First-principles data

Compound	Space group	System	Theory	Remark	Result
wurtzite AlN	P63mc	Y on Al's site next to interstitial N, charge +3	r²SCAN	-	Bader charge of Al (one atom 3.9 Å from the defect's centre) 2.40 e; Bader charge of N (one atom 4.8 Å from the defect's centre) -2.43 e; Bader charge of Al (one atom 5.3 Å from the defect's centre) 2.38 e
hydroxylated alpha-phase Al₂O₃ (0001) with 15.3 × 10¹⁴ bridging OH groups per cm²	-	Al atom (in C4H10AlO; bonded to O and C, and to 2 O of the surface) of the adsorbed product of the step O-AlEt2* + H2O2 → O-AlEt(OEt)* + H2O (earlier: AlEt3 monomer binds at O-H and loses Et as C2H6), adsorption density 0.73 nm⁻²	r2SCAN on r2SCAN+rVV10 geometries	the product may have lower forms	Bader charge of Al (ground state) 2.42 e; Bader charge of Al (with the core hole, counting its charge) 2.72 e; adsorbate's gain of Bader electrons with the core hole (which overstates the charge transfer) 0.27